Within RPBE on r²SCAN geometries, a Li-on-Ru substitution in RuTi (space group Pm$\bar{3}$m) (rich limits set by the pure elements or spontaneous vacancies, ignoring other compounds) (remark: not checked against measurements) is found to have a dissolution energy of Li from bulk Li (Ru-rich) of 1.78 eV and a dissolution energy of Li from bulk Li (Ti-rich) of 0.29 eV.
The reaction NH2N(CH3)2(g) → NH2* + N(CH3)2* (dissociative adsorption; NH2 goes to the Sb atom and N(CH3)2 to the Ga atom) at two bonded surface atoms (bare Ga and bare Sb) on clean (110) surface of GaSb (1.58 nm² cell) was studied in rev-vdW-DF2//r²SCAN+rVV10 (remark: not checked against measurements), where its adsorption energy before reaction, E(adsorbed) − E(separated) equals -1.13 eV and its energy change on going from the separated reactants to the product equals -1.26 eV.
erbium-doped HfO$_2$ in the polar Pca2_1 phase, Er on 6.25% of cation sites with compensating V_O on 1.56% of O sites ((001) film at -2% biaxial strain, one quasi-random Hf30Er2O63 cell, uniform polarization reversal with the polar and spacer layers swapping roles) was studied in DFT-LDA (remark: not checked against measurements), where its ferroelectric switching barrier equals 60.1 meV per formula unit, its relative energy of the reversed state (initial state = 0, dopants not redistributed) equals 22.4 meV per formula unit and its ferroelectric polarization P$_s$ along c, half of the total reversal 2P_s equals 56.4 μC cm⁻².
Within r²SCAN+rVV10, the band of the Si-N stretch of NH2 bonded to Hf and Si (mixed with the motion of the slab's own bonds; symmetric Si-N stretch of N bonded to Hf and two Si; 5 modes per cell) at the reacting site after the step N-HfCl2(NH2)* + NH3 → N-HfCl(NH2)2* + HCl (earlier: HfCl4 binds at N-H and loses Cl as HCl, then NH3 replaces the grafted group's Cl with NH2, releasing HCl) on β-Si$_3$N$_4$(0001) with NH$_2$ and NH coverages of 6.0 and 6.0 nm⁻² (1.5 nm² cell) (remark: the product may have lower forms) is found to have an average length of the stretching bonds of 1.754 Å and a longitudinal Cartesian force constant between the bonded atoms of 17.1 eV/Å².